Computed values

Compound & Symmetry & Method & Calculated electronic band gap [eV] \\
\hline
TlGa15As16 & I-43m & evGW0 & 1.19 \\
barium cyanamide & R3c & r2SCAN & 3.10 \\